Task: estimate the PBE result for rhombohedral InGa2AlO6 (space group R3) (+3% (0001) biaxial strain, out-of-plane dimension fixed) (remark: doubtful).
Answer: orientationally averaged effective hole mass (harmonic average) 1.633 m_e

Task: estimate the PET-OMat-S (machine-learned potential) result for VSi3C4 (space group P3m1).
Answer: stiffness matrix element C44 76.66 GPa, Poisson's ratio (Voigt–Reuss–Hill average) 0.255, polycrystalline longitudinal sound velocity 10.05 km/s, transverse acoustic velocity vT in polycrystalline form 5.764 km/s and Debye temperature from elastic constants 862.9 K